(11-22) GB in Ru missing one atom each at its spacious site and its tight site by LDA (CP2K, on a learned potential's structure, grid ry: 600, mesh ang: 28, transmission mesh ang: 130) → RA product 0.62 fΩ m²
a Σ19(331) grain boundary in Cu with S in hole 1 by LDA (SIESTA, on a learned potential's structure, basis: double-ζ polarised, mesh ang: 28, transmission mesh ang: 130) → RA product 0.866 fΩ m²
Cu Σ5(210) GB with a vacancy at its small-volume site (2× supercell) by LDA (CP2K, on a learned potential's structure, mesh ang: 28, transmission mesh ang: 130) → RA product 0.176 fΩ m²
a Σ5(210) grain boundary in Cu with O in hole 1, in a 2-fold cell by r2SCAN (CP2K, on a learned potential's structure, mesh ang: 40, transmission mesh ang: 190) → RA product 0.614 fΩ m²